{"compound": "CaPb3", "space_group": "Pm-3m", "method": "r2SCAN", "remark": "doubtful: it includes the strain energy of another functional's geometry", "enthalpy of mixing ΔH_mix with respect to pure Fm-3m calcium and Fm-3m lead [meV per atom]": -399.1}